Co2Si in Fm-3m was studied in DFT (PBEsol), where its DOS within ~0.2 eV of E_F equals 1.442 states/eV per atom, its average electron speed at the Fermi level equals 2.985 10⁵ m/s, its degree of spin polarisation around E_F equals -36.31 % and its highest spin magnetic moment among all atomic sites equals 0.264 μ_B.

Within OFR2, C15 TiCr2 is found to have a DOS within ~0.2 eV of E_F of 0.523 states/eV per atom.

Within mBEEF, CuAg in Pmmn is found to have a DOS within ~0.2 eV of E_F of 0.283 states/eV per atom and an average electron speed at the Fermi level of 10.28 10⁵ m/s.

Within r2SCAN meta-GGA, BaAg2Ga3 in P6/mmm (in the BaAg2Sn3 lattice) is found to have a DOS within ~0.2 eV of E_F of 0.499 states/eV per atom, a ħω_p (directional average) of 5.781 eV, an intraband plasma energy for polarisation parallel to the basal plane of 5.572 eV, an unscreened plasma frequency along c of 6.178 eV, a ⟨ρλ⟩ (orientational average) of 12.82 10⁻¹⁶ Ω m² and a ρλ figure of merit for basal-plane transport of 13.67 10⁻¹⁶ Ω m².

MgZr2C in R-3m (in the MgTi2C lattice) was studied in r2SCAN+SOC, where its DOS within ~0.2 eV of E_F equals 0.310 states/eV per atom and its average electron speed at the Fermi level equals 4.047 10⁵ m/s.

ZrNiCuAl in P63mc was studied in DFT (PBEsol), where its DOS within ~0.2 eV of E_F equals 0.596 states/eV per atom, its Hill-averaged shear modulus G_H equals 69.50 GPa, its Hill-averaged Young's modulus equals 180.8 GPa, its elastic tensor component C11 equals 255.8 GPa, its elastic tensor component C12 equals 108.7 GPa and its elastic tensor component C13 equals 94.34 GPa.

LaAuZnP2 in P3m1 (in the LaAuZnAs2 lattice) was studied in DFT-LDA, where its DOS within ~0.2 eV of E_F equals 0.062 states/eV per atom.

ZrTa3C4 in I4/mmm was studied in DFT (PBEsol), where its DOS within ~0.2 eV of E_F equals 0.294 states/eV per atom, its Hill-averaged shear modulus G_H equals 218.8 GPa, its Hill-averaged Young's modulus equals 533.8 GPa, its elastic tensor component C11 equals 702.5 GPa, its elastic tensor component C12 equals 126.6 GPa and its elastic tensor component C13 equals 122.7 GPa.

Sc4GaPS2 in P2/m was studied in r2SCAN meta-GGA, where its DOS within ~0.2 eV of E_F equals 0.252 states/eV per atom.

Within HSE06 hybrid DFT, Ta2HfW5 in Pmm2 is found to have a DOS within ~0.2 eV of E_F of 0.706 states/eV per atom.

Within mBEEF, NbIrGe in P-6m2 is found to have a DOS within ~0.2 eV of E_F of 0.276 states/eV per atom and an average electron speed at the Fermi level of 4.603 10⁵ m/s.

Within LAK, PbSi3Ge4 in R3m (-2.25% biaxial strain parallel to (0001)) is found to have a DOS within ~0.2 eV of E_F of 0.141 states/eV per atom.

Within r2SCAN+SOC, Sc2ZrZn3 in P4/mmm is found to have a DOS within ~0.2 eV of E_F of 0.799 states/eV per atom.

Sr2Li2CoO2S2 in I4/mmm (uniaxial strain ∥ [001]: +0.75%) was studied in DFT-LDA, where its DOS within ~0.2 eV of E_F equals 0.355 states/eV per atom, its degree of spin polarisation around E_F equals -68.81 % and its highest spin magnetic moment among all atomic sites equals 1.580 μ_B.

Nb2Ge in P-62m was studied in DFT (PBEsol), where its DOS within ~0.2 eV of E_F equals 0.942 states/eV per atom.

TaAgGa in P4/nmm (in the VAgGa lattice) was studied in DFT (PBEsol), where its DOS within ~0.2 eV of E_F equals 0.535 states/eV per atom, its ħω_p (directional average) equals 4.534 eV, its intraband plasma energy for polarisation parallel to the basal plane equals 5.309 eV, its unscreened plasma frequency along c equals 2.302 eV, its ⟨ρλ⟩ (orientational average) equals 12.38 10⁻¹⁶ Ω m² and its ρλ figure of merit for basal-plane transport equals 9.041 10⁻¹⁶ Ω m².

Li3Au in Fm-3m was studied in rMS-RPBEl, where its DOS within ~0.2 eV of E_F equals 0.321 states/eV per atom and its average electron speed at the Fermi level equals 7.514 10⁵ m/s.

Within rSCAN, TaHfMo4 in P-3m1 is found to have a DOS within ~0.2 eV of E_F of 0.706 states/eV per atom.

V2GaC in P63/mmc was studied in optB88-vdW, where its DOS within ~0.2 eV of E_F equals 0.604 states/eV per atom.

ZrNbMo2Ge2 in P4mm was studied in DFT (PBEsol), where its DOS within ~0.2 eV of E_F equals 0.643 states/eV per atom, its ħω_p (directional average) equals 4.449 eV, its intraband plasma energy for polarisation parallel to the basal plane equals 5.012 eV, its unscreened plasma frequency along c equals 3.021 eV, its ⟨ρλ⟩ (orientational average) equals 11.57 10⁻¹⁶ Ω m² and its ρλ figure of merit for basal-plane transport equals 9.617 10⁻¹⁶ Ω m².

Within DFT (PBEsol), B19 MoIr in Pmma is found to have a DOS within ~0.2 eV of E_F of 0.666 states/eV per atom and an average electron speed at the Fermi level of 5.512 10⁵ m/s.

VTiSi2C4 in P3m1 (in the WTiSi2C4 lattice) was studied in r2SCAN meta-GGA, where its DOS within ~0.2 eV of E_F equals 0.296 states/eV per atom.

Within HSE06 hybrid DFT, MoTiAl2 in P4/mmm is found to have a DOS within ~0.2 eV of E_F of 0.467 states/eV per atom and an average electron speed at the Fermi level of 4.611 10⁵ m/s.

PbGe in P3m1 was studied in r2SCAN meta-GGA, where its DOS within ~0.2 eV of E_F equals 0.147 states/eV per atom.